DFT results

r2SCAN gives a Ga atom (neighbours O at 1.83, 1.88, 1.89 and 2.28 Å; nearest metal Zn at 2.83 Å; 1.8 Å from the defect) at an O vacancy (charge +1; the missing O was bonded to 1 In and 2 Ga; nearest metals Ga at 1.8 Å, In at 1.9 Å, Ga at 2.9 Å, In at 3.0 Å and Zn at 3.3 Å) in amorphous oxide with a metal composition of In:Ga:Zn = 4:2:3 (remark: a learned potential made the glass; this form is never the stable one in HSE06) a s-like net spin within the atom's PAW radius of 0.034 electrons, an on-site p spin magnetisation within the PAW radius of 0.061 electrons and a d component of the site-projected spin magnetisation (PAW sphere) of 0.013 electrons.

rev-vdW-DF2 predicts that H adatom on Mo(321) has a d_min(H–Mo), adsorbate H to surface Mo of 1.90 Å.

ωB97M-V without VV10//ωB97X-D3(BJ) gives gaseous CH2BrI (name: bromoiodomethane) (remark: not checked against measurements) an isotropic static electronic polarizability of 10.5 Å3.

HSE06-D3(BJ)//r2SCAN+rVV10 gives the etch step (*O)3SiCl + Cl2(g) → (*O)2SiCl2 + *OCl (Cl2 breaking the Si-O back bond) on amorphous SiO2 with a surface OH density of 4.1 nm⁻² (at the Si that starts bonded to O at 1.61, O at 1.63, O at 1.64 and Cl at 2.01 Å, whose 1.64 Å bond breaks, 1.45 nm² cell) (remark: not checked against measurements; one patch of a glass that a learned potential made; one site of one small amorphous model; the surface is metastable, as it has a lower form) a reactant adsorption energy (negative if bound) of -0.49 eV, a ΔE (separated reactants → product) of 0.32 eV and an energy change on forming the product from the separated reactants at the most favourable site identified of -0.23 eV.

LC-ωPBE-D3(BJ)/SMD//B3LYP-D4 gives the aqueous cleavage of the Ge-H bond of Ge(SiH3)F2-H (a cluster model of SiGe) by HF2⁻ (3 further explicit waters, etchant at 1 mol/L, associative path) (remark: this method missed its lab check; no saddle was found, so a constrained structure stands in for it) a ΔG‡(TS1) vs. separated reactants (Ge–F formation, 25 °C) of 16.6 kJ/mol.

PBE0-D3(BJ)/SMD//B3LYP-D4 predicts that the breaking of the silicon–oxygen bond of Si(OH)3-OSiH3, a cluster mimicking SiO2, by the F⁻ anion with the NH4⁺ cation in water (3 further explicit waters, etchant at 1 mol/L, its parts already together, associative path) (remark: this method missed its lab check; the change with temperature is unreliable) has a log10 of the reaction rate per bond in 1/s from the Eyring equation at 80 °C with the preassociated etchant complex at 1 M of 2.2.

B2GP-PLYP-D3(BJ)//ωB97X-D3(BJ) gives the gas-phase dissociative electron attachment e⁻ + Si(OH)(OEt)3 → Si(OEt)3⁻ + OH (remark: not checked against measurements) a reaction threshold energy from thermochemistry at 0 K of 4.48 eV.

PBE0-D3(BJ)//ωB97X-D3(BJ) gives the gas-phase dissociative ionization e⁻ + SnH(OH)3 → SnH(OH)2 + OH⁺ + 2 e⁻ (remark: not checked against measurements) a reaction threshold energy from thermochemistry at 0 K of 16.70 eV.

LAK on r2SCAN geometries gives a Ga atom (bonded to 4 O; 2.98 Å from the defect) at an O vacancy holding two H (charge +2; as one H on metal and a hydroxyl; the missing O was bonded to 1 Ga and 3 Zn; nearest metals Ga at 1.8 Å, Zn at 2.1 Å, Zn at 2.3 Å, Zn at 2.8 Å and Zn at 3.3 Å) in amorphous oxide with a metal composition of In:Ga:Zn = 1:3:6 (remark: such values missed their lab check; a learned potential made the glass; the structure isn't a minimum in HSE06) a nuclear quadrupole coupling constant C_Q of ⁷¹Ga of 11.4 MHz.

r2SCAN+rVV10 gives an O vacancy near the interface of amorphous HfO2 on amorphous In2O3 (5.4 Å into the amorphous HfO2 from interface 1, total charge 0, reaction: the O vacancy + H2 → 2 H on its cations) (remark: one path at one site in one model; may include a change elsewhere in the stack; not checked against measurements) a ΔE_FS vs. neutral site + H2(g) of -1.34 eV.

transition-state theory on HSE06-D3(BJ)//r2SCAN+rVV10 predicts that tetrakis(dimethylamido)hafnium adsorbed on a full inhibitor layer of butanethiol (bound by BuSH + OH* → C4H9S* + H2O; 3.1 per nm²), less one molecule per cell, on amorphous Ta2O5 with 4.7 OH per nm² (1.27 nm² cell, gas at 10 Pa) (remark: not checked against measurements; one patch of a glass that a learned potential made; the slab has a lower form; with estimated vibrations) has a common logarithm of the fraction of sites occupied by the intact molecule at equilibrium at 250 °C, disregarding reactions of -6.5.

rev-vdW-DF2 gives the reaction Mo(C6H6)(NH2)* → Mo(C6H6)* + NH2* on Mo/N-terminated β-Mo2N(001) (remark: this method missed its lab check) a forward barrier E_a,fwd, referenced to the adsorbed reactant of 0.71 eV.